{"compound": "MoO2(acac)2 adsorbed on Mo(110)", "system": "acac: acetylacetonate", "method": "detailed balance with unit sticking on rev-vdW-DF2", "remark": "this method missed its lab check on binding energies; some starts fell apart, so it may be short-lived", "log10 of the desorption rate constant in s⁻¹ (200 °C)": -42.7, "log10 of the desorption rate constant in s⁻¹ (300 °C)": -31.5, "log10 of the desorption rate constant in s⁻¹ (400 °C)": -23.7}